Computed values

crystal & symmetry & case & functional & remark & κ_L at 200 K [W/m-K] & κ_L at 400 K [W/m-K] & κ_L at 600 K [W/m-K] \\
\hline
wurtzite aluminium nitride & #186 & interstitial Co, charge +1, 2 unpaired electrons, no free-carrier scattering, 1e20 defects/cm³, averaged over directions & PBEsol (partly with r2SCAN force constants) + T-matrix and Boltzmann transport & the same calculation in r2SCAN missed its lab check on dopants that give free carriers; the defect's scattering is probably a little low; leaves out scattering by the defect's spin or reorientation & 200 & 109 & 77.3 \\
wurtzite zinc(II) oxide & - & interstitial C, charge +1, 1 unpaired electron, no free-carrier scattering, 1e20 defects/cm³, averaged over directions & PBEsol (partly with r2SCAN force constants) + T-matrix and Boltzmann transport & the same calculation in r2SCAN missed its lab check on dopants that give free carriers; the defect's scattering is probably a little low; leaves out scattering by the defect's spin or reorientation; from a small supercell, whose images affect the defect strongly; rough, as an atom is too loosely held to be harmonic & 43.1 & 22.4 & 14.8 \\
3C-carborundum & - & Na at the C position, charge +2, 1 unpaired electron, Na relaxed off the site, no free-carrier scattering, 1e20 defects/cm³ & PBEsol (partly with r2SCAN force constants) + T-matrix and Boltzmann transport & the same calculation in r2SCAN missed its lab check on dopants that give free carriers; the defect's scattering is probably a little low; leaves out scattering by the defect's spin or reorientation; from a small supercell, whose images affect the defect strongly; rough, as an atom is too loosely held to be harmonic & 224 & 132 & 97.3 \\
α-aluminium oxide & - & Bi at the Al position, charge +2, no free-carrier scattering, 1e20 defects/cm³, averaged over directions & r2SCAN + T-matrix and Boltzmann transport & this method missed its lab check on dopants that give free carriers; the defect's scattering is probably a little low; may not be converged in the phonon mesh & 36.5 & 19.2 & 13.6 \\
bixbyite indium sesquioxide & #206 & Cr at the In position, C2-symmetric In site, neutral, 3 unpaired electrons, 1e20 defects/cm³ & r2SCAN + T-matrix and Boltzmann transport & this method missed its lab check; leaves out scattering by the defect's spin or reorientation & 21.6 & 9.35 & 6.22 \\
cubic magnesia & #225 & Pd at the Mg position, charge +2, no free-carrier scattering, 1e20 defects/cm³ & HSE06 (partly with r2SCAN force constants) + T-matrix and Boltzmann transport & the same calculation in r2SCAN missed its lab check on dopants that give free carriers; the defect's scattering is probably a little low & 59.2 & 31.5 & 21.0 \\
zinc-blende gallium(III) antimonide & #216 & interstitial Mg, charge +2, no free-carrier scattering, 1e20 defects/cm³ & r2SCAN + T-matrix and Boltzmann transport & this method missed its lab check on dopants that give free carriers; the defect's scattering is probably a little low & 43.1 & 21.3 & 13.6 \\